{"formula": "(0001) face of beta-Si3N4 bearing 6.0 NH2 and 6.0 NH species per square nanometre", "case": "N atom (in C4H13N2Si; bonded to 2 H and Si; accepting an H bond from N) of the adsorbed product of the step N-SiH2(NHtBu)* + NH2 → N-SiH(NH2)(NHtBu)* + H (earlier: SiH2(NHtBu)2 binds at N-H and loses NHtBu as tBuNH2), areal coverage of 0.67 per square nanometer", "xc": "r2SCAN ΔSCF on r2SCAN+rVV10 geometries", "remark": "its lab check passed, but had no case like this; the product may have lower forms", "N 1s core ionization energy (relative to the vacuum level of the surface with no adsorbate, calibrated using one experimental peak) [eV]": 402.78, "N 1s binding energy shift relative to the substrate peak [eV]": 2.36, "N 1s core-level shift excluding final-state screening, relative to the same line of the substrate [eV]": 1.11, "N 1s final-state shift vs. the substrate line [eV]": 1.25}